Computed values

gaseous AsOCl, name: chlorooxoarsenic by ωB97X-D3(BJ) → zero point energy (ZPE) 0.108 eV
Br substituting for one Si atom in the top layer of the Ni/Si-terminated NiSi(010) surface, axes b < a < c, Br relaxes off the site by BEEF-vdW on rescaled rev-vdW-DF2 geometries (remark: the same calculation in rev-vdW-DF2 missed its lab check on pure metals) → Br_Si defect formation energy with chemical potentials fixed by gas-phase HBr minus ½ H2 for Br and the elemental solid for Si -0.89 eV, ΔE_seg (this site minus the equivalent site at 5.0 Å depth) -4.28 eV
gas-phase dissociative ionization e⁻ + RuCpMe(CO)2 → RuMe(CO)2⁺ + Cp + 2 e⁻ by ωB97M-V//ωB97X-D3(BJ) (remark: not checked against measurements) → thermodynamic energy threshold E_thr at 0 K 11.32 eV
NH4⁺-assisted Si–Ge cleavage by aqueous HF2⁻ in the Si(GeH3)(OH)2-GeH3 model of SiGe, 3 further explicit waters, etchant at 1 mol/L, its parts already together, associative path by B3LYP-D4/C-PCM (remark: this method missed its lab check; ωB97M-V's barriers for Ge and SiGe are far above those from measured etch rates) → Gibbs free energy at 25 °C of the upper point relative to the lower point (points taken from the ωB97M-V barrier) 49.2 kJ mol⁻¹
ZrSi2 in Cmcm, zirconium-on-silicon-site plus silicon monovacancy pair by PBEsol (remark: not checked against measurements) → binding energy Eb (Si vacancy and Zr on Si's site, > 0 is attractive) 1.02 eV
GaN with dual cation substitution by Mg (4.17%) and Ti (4.17%) in the layered-hexagonal (h-BN-type) phase, layers held planar, stress-free, one quasi-random Ga44Mg2Ti2N48 cell by r2SCAN+rVV10 → mean atomic charge of Ga from Bader analysis 1.71 e, mean atomic charge of Mg from Bader analysis 1.71 e, mean atomic charge of Ti from Bader analysis 2.07 e, mean atomic charge of N from Bader analysis -1.72 e
solid Al(C4H11N)(Me)Cl2 (C4H11N has SMILES CC(C)(C)N), molecular crystal, space group P212121, 4 formula units per primitive cell by rev-vdW-DF2 (remark: this method missed its lab check on differences between like compounds; probably too high, as the crystal has no thermal expansion or disorder) → ΔS_sub(298 K, 1 bar) 211 J/(mol K)
amorphous SiO2 with one OH group per six Si atoms (Si36O75H6 model), one H2O molecule by rev-vdW-DF2 on r2SCAN+rVV10 geometries (remark: not checked against measurements; the glass is a bond-switching model; in some cells a lower path may be missing) → median Ea for permeation (highest transition state on the easiest route through the glass vs. the free gas, n = 5 cells) 0.28 eV, median Ea for diffusion (highest transition state on the easiest route through the glass vs. the most stable site, n = 5 cells) 0.94 eV